First-principles data

Compound, Symmetry, Theory, Enthalpy of formation [eV per atom]
Li7Be4Mo9Si14N36, Cm, r²SCAN+rVV10, -1.17
tetragonal Al4 Mg1 Mn1 Te8, P-4, r²SCAN, -0.65
monoclinic LaB5C3NH3, Cm, HSE06, -0.44
cubic As5 Ga2 Os3, I-43m, r²SCAN, -0.16